Computed values

Crystal & Symmetry & Theory & Lowest Γ-point phonon frequency excluding acoustic modes (imaginary reported as negative) [cm⁻¹] \\
\hline
In6GaBi2 & C2/m & PBEsol & 19.29 \\